First-principles data

| compound | symmetry | case | theory | remark | heat of solution of tungsten (references: bulk W and bulk Os) [eV] |
|---|---|---|---|---|---|
| AlOs | Pm$\bar{3}$m | W$_\text{Os}$ center | DFT-r2SCAN | not checked against measurements; may not be converged with the cell's size | 1.18 |